Compound, System, Method, Remark, "Ga 1s binding energy shift in the initial-state approximation, relative to the Ga mean in the pristine film [eV]", "Ga 1s binding energy shift without final-state effects, relative to the same atom in the absence of the defect [eV]"
amorphous InGaZnO4 quenched at 270 K/ps, "Ga atom (with a share of the trapped electrons; neighbours O at 1.87, 1.93 and 2.06 Å; nearest metal In at 2.85 Å; 1.55 Å from the defect) at an O vacancy (charge 0; the missing O was bonded to 2 In, 1 Ga and 1 Zn; nearest metals Ga at 1.5 Å, Zn at 2.2 Å, In at 2.3 Å, In at 2.8 Å and Ga at 3.3 Å)", r²SCAN, not checked against measurements; a learned potential made the glass; with the core hole its sign may differ, 0.23, 0.07
amorphous In-Ga-Zn oxide (In:Ga:Zn = 2:1:3), "Ga atom (bonded to 4 O; to 5 O without the defect; 2.52 Å from the defect) at an O vacancy (charge +2; the missing O was bonded to 1 In, 1 Ga and 2 Zn; nearest metals Zn at 2.1 Å, Zn at 2.2 Å, In at 2.4 Å, Ga at 2.5 Å and In at 3.0 Å)", r²SCAN, "not checked against measurements; a learned potential made the glass; without the cell's charged background, about 0.2 eV higher per unit of positive charge; with the core hole its sign may differ", 0.30, 0.26